1. Hf4Mn3Ir (space group Pmmm): r2SCAN net magnetization 0.8 μB per atom
2. Y3Zr2N4 (space group P-3m1): r2SCAN+rVV10 net magnetization 0.0 μB per atom
3. Ti3NbMn2 (space group P4/mmm): r2SCAN net magnetization 0.1 μB per atom
4. Hf10CrSb5 (space group I422): r2SCAN net magnetization 0.0 μB per atom
5. Nb3Te4 (space group C2/m): r2SCAN net magnetization 0.0 μB per atom
6. CrCo3 (space group Pmmn): r2SCAN net magnetization 0.4 μB per atom
7. Ag6OsF12 (space group R-3): r2SCAN net magnetization 0.0 μB per atom
8. Sc4Co3Sb4 (space group Pm): r2SCAN net magnetization 0.3 μB per atom
9. Rb3Ce2AcSe6 (space group C2/m): r2SCAN+rVV10 net magnetization 0.0 μB per atom
10. ZnNi2O3(O2) (space group Pmmn): r2SCAN+U+rVV10 net magnetization 0.0 μB per atom
11. Ti8RhBi2 (space group C2/m): r2SCAN net magnetization 0.0 μB per atom
12. LaFe2Al8 (space group Pbam): r2SCAN net magnetization 0.0 μB per atom